DFT results

Within rev-vdW-DF2//r2SCAN+rVV10, the etch step (*Si)2(*SiCl)Si• + Cl2(g) → (*Si)2(*SiCl)SiCl + Cl(g) (the dangling bond taking Cl from Cl2) on dimerized Si(100)-(2×1) with one terminal Si-Cl bond per dimer atom (in-plane cell area of 1.18 nm²) (remark: not checked against measurements; a state is metallic, and so sensitive to the k-mesh; the by-product is still bonded) is found to have a desorption energy of the gaseous product of 1.38 eV.

A Ga atom (bonded to 5 O and 1 H; to 5 O without the defect; 2.11 Å from the defect) at an O vacancy with one H 4.3 Å away (charge +1; as H on metal; the missing O was bonded to 1 In and 2 Ga; the metals nearest to the vacant site are Ga at 1.9 Å, In at 2.0 Å, Ga at 2.3 Å, In at 2.9 Å and Ga at 3.5 Å) in amorphous InGaO_x (In/Ga = 1/2) was studied in HSE06 on r2SCAN geometries (remark: such values missed their lab check; a learned potential made the glass), where its quadrupole coupling C_Q of ⁷¹Ga equals -20.7 MHz.

Within r2SCAN, an O atom (bonded to 2 In and 2 Ga; 2.93 Å from the defect) at interstitial H (charge -1; as a hydroxyl; nearest metals Ga at 2.6 Å, Ga at 2.7 Å, In at 2.9 Å, Ga at 3.0 Å and Ga at 3.4 Å) in InGaZnO₄ with an amorphous structure (remark: not checked against measurements; a learned potential made the glass; metals trap two of the electrons, and in HSE06 such forms are almost never as stable as charge +1; includes a lasting rearrangement of the glass; without the cell's charged background, about 0.2 eV higher per unit of positive charge; with the core hole its sign may differ) is found to have an initial-state O 1s binding-energy shift (relative to its element's mean in the defect-free film) of 0.63 eV and an initial-state O 1s binding-energy shift (relative to the same atom without the defect) of 0.03 eV.

Within r2SCAN+rVV10, SiMe3Cl adsorbed on GaAs(100)-(2×2), ending in As-S pairs (adsorbed as the whole molecule, 0.78 per square nanometre) is found to have a deformation energy of the surface of 0.01 eV, a deformation energy of the adsorbate of 0.01 eV, an interaction energy of the deformed adsorbate and surface of -0.61 eV and a nonlocal dispersion term of the adsorption energy of -0.35 eV.

Within DD-PBE0, hydrogen interstitial defect in a-In-W-O, In/W = 5/1 (structure 5, 165 atoms per cell) (remark: a learned potential made the glass; not checked against measurements) is found to have a transition level below conduction band (+1/-1, between each charge's most stable site, counting only the hydride at -1) of -0.22 eV and a transition level below conduction band (+1/-1, between each charge's most stable site) of 0.10 eV.

Within RPBE//rev-vdW-DF2, SiH₃CH₃* → CH₃* + SiH₃* on the (110) face of CsCl-type RuSi, Ru/Si-terminated, with an Si precoverage of 14.4 per nm² (A = 0.97 nm²) (remark: not checked against measurements; the surface itself rearranges; the layer rearranges into a higher form than its reference, and a lower one may exist) is found to have a reaction energy (each species adsorbed separately) of -0.49 eV.

CH₃-precovered Ru(0001) (5.9 CH₃ per nm²) with adsorbed HCHO (A = 1.02 nm²) was studied in RPBE//rev-vdW-DF2 (remark: the same calculation in rev-vdW-DF2 missed its lab check on clean surfaces), where its adsorption energy (negative if bound) equals -0.26 eV and its change in adsorption energy from the clean surface (positive if weaker) equals 0.33 eV.

The reaction Si-O + HCl → Si-Cl + H-O of one molecule with one Si-O bond in glassy SiO₂ of low density (scission of a representative 1.62 Å bond, with 4 O around the attacked silicon and 2 Si subtending 129° at the leaving oxygen) was studied in PBE0-D3(BJ) on r2SCAN+rVV10 geometries (remark: not checked against measurements; the glass is a bond-switching model), where its energy of the molecule beside the bond before it reacts (relative to the free gas and the empty glass) equals -0.27 eV.

a Si dangling bond (backed by three Si) near the interface of HfO2 on Si(001) (0.7 Å into the Si from interface 2, the lower (001) face of Si against HfO2, total charge 0, reaction: Si-H + H2O → Si-OH + H2) was studied in RPBE (remark: one path at one site in one model; an end point may not be fully relaxed; more than one step, with one saddle converged; not checked against measurements), where its forward barrier equals 0.57 eV.

Within HSE06 ΔSCF on r2SCAN geometries, In on Hf's site next to Sn on Hf's site in monoclinic HfO2 [P21/c] (charge -1, atom: In with 7 O at 2.10 to 2.39 Å, part of the defect) (remark: such values missed their lab check, which had only other elements) is found to have a core-level In 3d binding-energy shift (relative to In on Hf's site at charge -1) of 0.02 eV.

the gas-phase reaction SiI₃CH₃ + HI → SiI₄ + CH₄ was studied in r2SCAN-D4//ωB97X-D3(BJ), where its reaction enthalpy at 298 K equals -58.4 kJ/mol.

Cu(P(CH3)3) adsorbed on Al-terminated θ-CuAl2(001) precovered with 8.2 O per nm² (A = 1.83 nm²) was studied in rev-vdW-DF2 (remark: the surface itself rearranges; the layer rearranges into a lower form than its reference; the layer has a lower arrangement that the search missed; the search may have missed a lower arrangement of the layer), where its shortest bond from adsorbate Cu to surface Cu equals 2.31 Å, its shortest bond from adsorbate Cu to surface Al equals 2.50 Å, its Cu-P bond length within the adsorbate equals 2.19 Å and its C-P bond length within the adsorbate equals 1.83 Å.

Within DD-PBE0 on HSE06 geometries, Al on B's site next to B on N's site in h-BN [P63/mmc] (at the measured lattice, charge +1, spin 1/2, about Cs symmetry, nucleus: N with 3 B at 1.40 to 1.46 Å, 2.71 Å from the atom with the most spin, mean of 2 alike) is found to have an isotropic ¹⁴N hyperfine coupling a of 1.41 MHz, an axial ¹⁴N hyperfine coupling b (A∥ = a + 2b) of 2.17 MHz, a quadrupole coupling eQVzz/h of ¹⁴N of 0.51 MHz and a net spin on the atom (in its Voronoi cell) of 0.038 electrons.

Rh migration by the interstitial mechanism in HfC [Fm-3m] was studied in r2SCAN, where its Bader charge of Rh (in the lowest state) equals -1.11 e, its magnetic moment of Rh (in the lowest state) equals 0 μB, its relaxation volume (in the lowest state) equals 20.7 Å³, its shortest Rh-C distance (in the lowest state) equals 2.08 Å and its shortest Rh-Hf distance (in the lowest state) equals 2.50 Å.

Within r2SCAN+rVV10, Ca-Ge co-doped wurtzite GaN with 4.17% Ca and 4.17% Ge on the cation sites (zero stress, single Ga₄₄Ca₂Ge₂N₄₈ SQS, homogeneous polarization switching via the nonpolar h-BN-like phase) is found to have a volume per cation site (at the transition state) of 22.47 Å³, a c/a ratio (at the transition state) of 1.403 and a theoretical band gap (at the transition state) of 1.7 eV.

Within HISS, C_O with added F near the a-SiO₂/a-InGaZnO₄ interface (at a depth of 4.0 Å in amorphous InGaZnO₄ from interface 1) (remark: one site in one model; includes a wider rearrangement of the stack; an unsure charge correction; not checked against measurements) is found to have a passivation reaction energy (negative if exothermic) exchanging atoms with F2 molecules (Fermi level at mid-gap of amorphous InGaZnO4) of -2.48 eV and a passivation reaction energy (negative if exothermic) from HF, releasing 1/2 H2 (Fermi level at mid-gap of amorphous InGaZnO4) of 0.56 eV.

Within PBEsol on r2SCAN geometries, Hf migration by the vacancy mechanism in NiAl [Pm-3m] (starting from Hf on Ni's site and a vacancy of Ni, whose lowest pair has Hf moved to Al's site, rich limits set by the pure elements or spontaneous vacancies, ignoring other compounds) (remark: the same calculation in r2SCAN missed its lab check; an upper bound; diffusion in real samples may be far faster) is found to have an activation energy of diffusion with equilibrium vacancies (Ni-rich) of 3.38 eV and an activation energy of diffusion with equilibrium vacancies (Al-rich) of 2.26 eV.

tetragonal (P42/nmc) ZrO2 with Y on 12.5% of the cation sites and compensating vacancies on 3.12% of the O sites (clamped to the polar phase's (001) plane at -2% biaxial strain, in its own lowest orientation, one quasi-random Zr28Y4O62 cell) was studied in r2SCAN+rVV10 (remark: not checked against measurements), where its mean optical permittivity equals 4.95.

Within DD-r2SCAN, a pair made of zinc on the gallium site and a phosphorus monovacancy (ZnGa–VP) in zinc-blende GaP (minimum-energy configuration at every charge state) (remark: not checked against measurements) is found to have a relaxation volume (charge 0) of -8.5 Å³, a slope of the formation energy with tensile biaxial strain in the (001) plane (charge 0, minimum over orientations) of 32 meV/%, a slope of the formation energy with tensile biaxial strain in the (001) plane (charge 0, maximum over orientations) of 100 meV/%, a slope of the formation energy with tensile strain under uniaxial stress along [110] (charge 0, minimum over orientations) of 5 meV/% and a slope of the formation energy with tensile strain under uniaxial stress along [110] (charge 0, maximum over orientations) of 93 meV/%.

Within r2SCAN molecular dynamics, one impact of a neutral 25 eV He atom on adsorbate-free W(100) (at normal incidence, lateral offsets 1.81 Å and 1.89 Å from two W atoms at the top, surface at 0 K) (remark: the total energy wasn't well conserved; one trajectory, not a mean) is found to have a kinetic energy of the atoms that stay (at the run's end, after 539 fs) of 3.78 eV, a gain in potential energy (at the run's end, after 539 fs) of 6.36 eV and an energy carried off by the damping that stands for the surrounding solid (at the run's end, after 539 fs) of 8.14 eV.

the NO adsorbate on the Rh(111) slab with a pre-existing adlayer of 1.9 Cp rings/nm² (A = 1.57 nm²) was studied in RPBE//rev-vdW-DF2 (remark: the same calculation in rev-vdW-DF2 missed its lab check on clean surfaces; the clean surface's cell may differ in width), where its change in adsorption energy from the clean surface (positive if weaker) equals -0.01 eV.

Within r2SCAN+rVV10, a CuInP₂S₆-type CuInP₂Se₆ monolayer (at -4% biaxial strain, relaxed from a polar start, dipole pointing down) (remark: not checked against measurements; it has no polar well) is found to have a lattice constant of 6.159 Å, a thickness between its outer atomic planes of 3.49 Å, an electrostatic potential step (vacuum above minus below) of -0.008 V and a mean in-plane 2D stress (positive if tensile) of -3.24 N/m.

the •Ge≡Ge3 defect near the GeO₂/Ge(001) interface (0.9 Å into the Ge from interface 1, total charge 0, reaction: Ge-H + NH3 → Ge-NH2 + H2) was studied in r2SCAN+rVV10 (remark: one path at one site in one model; a route with other bond changes is lower; an end point may not be fully relaxed; not checked against measurements), where its forward barrier equals 1.83 eV and its reverse barrier equals 1.59 eV.

Within r2SCAN, an O atom (bonded to 2 Ga and 2 Zn; 3.76 Å from the defect) at an O vacancy (charge +2; the missing O was bonded to 3 Ga; nearest metals Ga at 1.7 Å, Ga at 1.9 Å, Ga at 2.5 Å, Ga at 3.3 Å and Zn at 3.3 Å) in amorphous GaZnO_x (Ga/Zn = 2/1) (remark: such values missed their lab check; a learned potential made the glass; includes a lasting rearrangement of the glass) is found to have a quadrupole coupling C_Q of ¹⁷O of -3.66 MHz and a field-gradient asymmetry η of 0.65.